[r²SCAN+rVV10] Si(100) slab with Br surface coverage of 10.2 atoms per square nanometre, built from the bare p(2×2) surface with buckled dimers, lateral cell area of 1.18 nm² (remark: a rebuilt layer, which a real surface needn't reach; from a provisional projection): mean Br-Si ICOHP (added Br bonded to 1 Si) = -6.30 eV, mean Br-Si bond order ICOBI (added Br bonded to 1 Si) = 0.91